{"compound": "TaW3S6Te2", "space_group": "P3m1", "system": "neutral Te-on-S antisite (site 3 of 6), 36-atom cell, from the pure elements", "method": "PBE", "remark": "doubtful: it includes the strain energy of another functional's geometry", "ΔEf [eV]": 1.91}
{"compound": "TiZr2HfO8", "space_group": "#21", "method": "PBEsol", "CBM effective mass [m₀]": 0.82}
{"compound": "Sn2TiS4Se2", "space_group": "#156", "system": "neutral interstitial Ti, 36-atom simulation cell", "method": "rev-vdW-DF2", "remark": "doubtful: the moment doesn't fit the electron count, so bands are partly filled on this k-mesh", "total spin moment per cell [Bohr magnetons]": 0.626, "maximum site-projected spin moment [Bohr magnetons]": 0.144}
{"compound": "Y2Se2HI", "space_group": "#25", "system": "S on the Se site (10-fold site), substitution level 1/8", "method": "PBEsol", "remark": "doubtful", "substitutional energy [eV]": -0.32}
{"compound": "W3Nb", "space_group": "#65", "method": "PBEsol", "V/N [A^3/atom]": 16.1}
{"compound": "β-Y2Si2O7(1 1 0) surface", "system": "16.1 Å thick film", "method": "PBEsol", "VBM depth below vacuum [eV]": 6.39}
{"compound": "Ge2Si5", "space_group": "#44", "system": "P on the Ge site (site 4 of 4), substitution level 1/8", "method": "r2SCAN", "length of lattice vector a [Å]": 3.868, "b-axis length [Å]": 3.870, "lattice constant c [Å]": 38.36, "mean dopant-site bond length (CN = 4) [Å]": 2.342, "change in average atomic volume [%]": -1.310}
{"compound": "stishovite (SiO2)", "space_group": "P42/mnm", "system": "(110) surface, 14.7 Å film", "method": "PBE+D3(BJ)", "VBM depth below vacuum [eV]": 7.72, "experiment": "SiO2 (amorphous): ionisation energy 9.4 eV"}
{"compound": "Ge4Si(1 0 0) surface", "space_group": "#12", "system": "hydrogen-terminated film, 5.8 Å thick", "method": "PBE", "electron affinity χ [eV]": 3.41}
{"compound": "SnGe4SiN8", "space_group": "#12", "system": "C on the N site (next to 3 Ge and 1 Si), 6.25% C doping", "method": "PBE0", "remark": "doubtful", "total spin moment per cell [Bohr magnetons]": 1}
{"compound": "2H-SnS2", "space_group": "P-3m1", "system": "sheet, 4 layers", "method": "revPBE+D3(BJ)", "electron affinity χ [eV]": 5.43, "experiment": "SnS2 (P-3m1): electron affinity 4.24 eV"}
{"compound": "IrZr2", "space_group": "#140", "method": "PBEsol", "mean density of states in a window of roughly ±0.4 eV centred on EF [states/eV per atom]": 1.128}
{"compound": "Zn3HgCdS5(11-20) surface", "space_group": "#160", "system": "7.8 Å thick film", "method": "rev-vdW-DF2", "VBM depth below vacuum [eV]": 5.95}
{"compound": "Mo4Se5S3", "space_group": "Cm", "method": "r²SCAN+D3(BJ)", "length of lattice vector a [Å]": 11.26, "b-axis length [Å]": 6.505, "lattice constant c [Å]": 7.454, "ρ [g/cm^3]": 6.190, "avg. NN distance rNN [Å]": 2.452, "lattice parameter β (conventional cell) [°]": 120.7}
{"compound": "AlGaAsSb(11-20) surface", "space_group": "#156", "system": "6.2 Å thick film", "method": "PBEsol", "electron affinity χ [eV]": 4.69}
{"compound": "lacunar spinel Ta4GaSe8", "system": "neutral Ga antisite on the Se site (3-fold site), 26-atom supercell, referenced to the pure elements", "method": "PBE", "remark": "doubtful: it includes the strain energy of another functional's geometry", "ΔEf [eV]": 2.69}
{"compound": "CuPt-ordered GaInAs2", "method": "PBE", "calculated VBM–CBM gap [eV]": 0.00, "experiment": "Ga0.5In0.5As (alloy, F-43m): band gap 0.75 eV"}
{"compound": "WSeTe", "space_group": "P63mc", "system": "sheet, 1 layer", "method": "PBE+D3(BJ)", "remark": "doubtful", "VBM depth below vacuum [eV]": 4.57}
{"compound": "NbVS4(0 1 0) surface", "space_group": "#65", "system": "16.6 Å thick film", "method": "LDA", "mean density of states in a window of roughly ±0.2 eV centred on EF [states/eV per atom]": 0.619}
{"compound": "ZrSiC2(10-10) surface", "space_group": "#186", "system": "14.3 Å thick film", "method": "PBEsol", "avg. NN distance rNN [Å]": 1.941, "z_max − z_min of the slab's atomic positions [Å]": 13.94, "minimum atomic pair distance r_min [Å]": 1.788}
{"compound": "Gd2O2Se", "space_group": "#164", "system": "F on the O site, 25% F doping", "method": "PBEsol", "total spin moment per cell [Bohr magnetons]": 27, "maximum site-projected spin moment [Bohr magnetons]": 6.727}
{"compound": "anatase-type ZrO2", "space_group": "I41/amd", "system": "P substituting for O, 1 in 20", "method": "PBEsol", "calculated HOMO-LUMO energy gap ΔEHL [eV]": 0.707}
{"compound": "Cr3Fe3Ge2", "space_group": "P-6m2", "system": "neutral Ge vacancy (site 1 of 2), 24-atom cell, from the pure elements", "method": "MACE-MPA-0 (machine-learned potential)", "ΔEf [eV]": 2.47}
{"compound": "NbTaC2(11-20) surface", "space_group": "#187", "system": "3.7 Å thick film", "method": "revPBE", "electron work function [eV]": 3.83}
{"compound": "Zr", "system": "(11-20)-oriented film, ≈8 Å thick, Zr → Sc substitution at the outermost Zr sites", "method": "PBEsol", "mean density of states in a window of roughly ±0.2 eV centred on EF [states/eV per atom]": 1.297}
{"compound": "FeNi(1 0 0) surface", "space_group": "#12", "system": "4.1 Å thick film", "method": "PBE", "electron work function [eV]": 4.74}
{"compound": "rock-salt SnSe", "space_group": "Fm-3m", "system": "neutral O interstitial, 32-atom cell, Sn-rich", "method": "MACE-MPA-0 (machine-learned potential)", "ΔEf [eV]": -1.23}
{"compound": "NaN3", "space_group": "#12", "method": "PBEsol", "formation energy from the elements [eV/atom]": -0.18, "experiment": "NaN3 (R-3m): formation enthalpy 5.1 kcal/mol"}
{"compound": "GaBSb2", "space_group": "P-4m2", "system": "neutral Sb-on-Ga antisite, 64-atom cell, from the pure elements", "method": "PBE", "ΔEf [eV]": 1.89}
{"compound": "full-Heusler Ni2MnGe", "method": "LDA", "magnetization M [μB/atom]": 0.98}
{"compound": "A-La2O3(0001) surface", "system": "18.1 Å thick film", "method": "r2SCAN", "VBM depth below vacuum [eV]": 5.70}
{"compound": "rhombohedral graphite (C)", "system": "substitutional N impurity, 3.12% N-doped, under -0.75% (0001) epitaxial strain", "method": "rev-vdW-DF2", "length of lattice vector a [Å]": 2.447, "lattice constant c [Å]": 9.884, "mean dopant-site bond length (CN = 3) [Å]": 1.403, "change in average atomic volume [%]": -0.763}